* amorphous SiO2 surface at a coverage of 4.1 OH per nm², N atom (in C2H8NOSi; bonded to 2 C and Si) of the adsorbed product of the step O-SiH(NMe2)2* + H2O → O-SiH(NMe2)(OH)* + HNMe2 (earlier: SiH(NMe2)3 binds at O-H and loses NMe2 as HNMe2), coverage = 0.69/nm2: r2SCAN ΔSCF on r2SCAN+rVV10 geometries (remark: not checked against measurements; one small patch, and a learned potential made the glass; the surface is metastable, as it has a lower form; the product may have lower forms) EB(N 1s) − EB(N 1s, N bonded to 2 C and Si in gas-phase SiH(NMe2)3) 0.42 eV, initial-state contribution to ΔEB(N 1s), referenced to the N site with one Si and 2 C neighbors in HSi[N(CH3)2]3(g) 0.81 eV, final-state (screening) part of the N 1s shift (relative to N bonded to 2 C and Si in gaseous SiH(NMe2)3) -0.39 eV